Calculated properties

Formula	Space group	Case	experiment	Functional	Remark	Result
(011)-oriented Ga6 Hf3 V2 surface	Pmmn, #59	-	-	RPBE	-	RPBE adsorption energy of H -0.75 eV
(0001)-oriented Fe7 Pt6 surface	R-3m, #166	-	-	RPBE	-	RPBE adsorption energy of H -0.48 eV
SmGaTe2	R-3m	-	-	HSE	4f levels left out	theoretical energy band gap 0.1 eV
VO2	C2	(010) surface	-	r²SCAN	-	E_surf 0.8 J m-2
Ni2 Sn1 Te2	P6_3/mmc, #194	-	-	r2SCAN+rVV10	-	formation energy from the elements -0.3 eV/atom
Ge1 Se4 Zn2	I-42m, #121	-	-	HSE	-	theoretical energy band gap 2.5 eV
rock-salt titanium nitride	Fm-3m, #225	compare: elements	band gap = 0 eV (rock-salt (B1), a metal, no gap)	RPBE	-	E_g (RPBE) 0.00 eV
W3B2	P4/mbm	(201) surface	-	the study of adsorption in BEEF-vdW (on RPBE's structures)	-	σ_BEEF-vdW(ΔE_ads(H)) 0.07 eV
La2 Pb1 Se4	I-42d, #122	-	-	r2SCAN+rVV10	-	net spin moment 0.0 μB per atom
K2Zn5As4	Cmcm	(100) surface	-	the study of adsorption in HSE06 (starting from r2SCAN's structures)	at this coverage	H adsorption energy (HSE06) 0.49 eV
Ba1 Bi4 O9	P2/c, #13	-	-	HSE	-	theoretical minimum direct band gap 1.96 eV; theoretical E_gap with SO coupling 1.89 eV
Sc3AlN2	P63/mmc	-	-	r2SCAN+rVV10	-	theoretical energy band gap 0.0 eV
Li1 Na3	Immm, #71	-	-	r²SCAN	-	formation energy from the elements 0.0 eV/atom
C40 vanadium disilicide	-	-	-	revTPSS	-	net spin moment 0.0 μB per atom
Fe6 Lu1 Sn6	P6/mmm, #191	-	-	r²SCAN	-	net spin moment 0.0 μB per atom
Mo2O5	Pmmn	-	-	r2SCAN+U	-	density 4.69 g cm⁻³
(101)-oriented Hf3 N2 Zr1 surface	Pm, #6	-	-	r²SCAN	-	E_surf 2.3 J m-2
barium germanate	P2_1/c, #14	-	-	r²SCAN	-	cell volume per atom 17 Å³/atom
Au2 Bi3 Na3	Cmcm, #63	-	-	HSE06 with spin-orbit coupling	-	theoretical energy band gap 0.0 eV
Ag1 In1 Mg2 Se4	Pmn2_1, #31	-	-	an optimally tuned hybrid (PBE-based)	-	optimally tuned short-range exact-exchange fraction 35.2 %; mean-square spread of the Wannier orbital chosen for optimal tuning 2.45 Å²
Zr5N6	C2/m	interstitial Zn	-	r²SCAN	-	total magnetic moment of the cell with one extra Zn atom relative to the pristine cell 0.00 Bohr magnetons
Ag3GeP7	P21/m	-	-	HSE	-	theoretical energy band gap 0.8 eV
Mg8MnIn7F40	C2	(40-1) surface	-	r²SCAN	-	E_surf 0.6 J m-2
(011)-oriented La1 N2 Nb1 surface	Pnma, #62	-	-	r²SCAN	-	E_surf 1.4 J m-2